First-principles data

Cr<sub>3</sub>Mn<sub>4</sub> (space group I4/mmm) by PET-OMat-S (machine-learned potential) (remark: without LO-TO splitting) -> ω<sub>max</sub>(Γ) 287 1/cm
tetragonal CaTiO<sub>3</sub> perovskite, +1.5% uniaxial strain along [110] by SOGGA11 (remark: doubtful) -> hole effective mass (harmonic mean over directions) 1.961 m_e
LiZrRhSi (space group F-43m) by DFT (LDA) -> Poisson's ratio ν<sub>H</sub> in the Hill approximation 0.293, aggregate compressional wave velocity V<sub>P</sub> 6.392 km s⁻¹, S-wave velocity of the polycrystalline material 3.461 km s⁻¹, θ<sub>D</sub>^el 475.5 K
Al<sub>7</sub>N<sub>2</sub>P<sub>5</sub> (space group I-4m2), on the lattice of Ga7N2P5 by DFT (r2SCAN) -> strong-absorption edge at α = 10 × 10⁴ cm⁻¹ 3.112 eV, spectral reflectance at 589 nm 25.12 %, refractive index at 589 nm 3.006, refractive index at 193 nm 1.961, extinction coefficient k at 193 nm 2.759
Sr<sub>4</sub>CaCd (space group P4/mmm) by hybrid DFT (HSE06) -> E<sub>f</sub> -0.10 eV per atom
Ba<sub>2</sub>MgCd<sub>4</sub>Al<sub>3</sub> (space group P-4m2) by LAK (remark: doubtful: it includes the strain energy of another functional's geometry) -> E<sub>f</sub> -0.17 eV per atom
GaAl<sub>3</sub>As<sub>4</sub> (space group P-43m) by DFT-PBEsol -> hole effective mass (harmonic mean over directions) 0.195 m_e
PdAu<sub>5</sub>Ga<sub>2</sub>Bi<sub>2</sub> (space group P3m1) by DFT-PBEsol -> density of electronic states g(E) within roughly 0.2 eV on either side of the Fermi level 0.356 states/eV per atom
CrCo<sub>3</sub> (space group I4/mmm), +0.5% biaxial strain in the (001) plane by MEAM (force field) -> strain energy per atom 0.369 meV atom⁻¹, average in-plane stress (tensile positive) 1.056 GPa
Mg5Y (space group C2/m) by MEAM (force field) (remark: doubtful: it relaxed to a cell whose proportions differ from the given one's by over 8%) -> cell volume per atom 23.9 A^3/atom
PtPd<sub>5</sub> (space group P-62m), on the lattice of PtAg5 by BEEF-vdW -> density of electronic states g(E) within roughly 0.2 eV on either side of the Fermi level 2.971 states/eV per atom
Mg<sub>2</sub>AsBiO<sub>6</sub> (space group R3) by hybrid DFT (HSE06) -> computed lowest direct band-gap energy E<sub>dir</sub> 4.053 eV, hole effective mass (harmonic mean over directions) 2.109 m_e
ScInTe3 (space group Cmc21) by rev-vdW-DF2 -> computed lowest direct band-gap energy E<sub>dir</sub> 0.457 eV
KB<sub>3</sub>S<sub>5</sub> (space group P1) by DFT (r2SCAN) -> E<sub>f</sub> -0.76 eV per atom
CdMn3Se2Te2 (space group R3m), on the lattice of CdZn3Se2Te2 by TASK -> maximum spin magnetic moment on a single atom 4.555 Bohr magnetons
W2Cu5Pt7Ni2 (space group I-42m) by PET-OMat-S (machine-learned potential) -> cell volume per atom 14.0 A^3/atom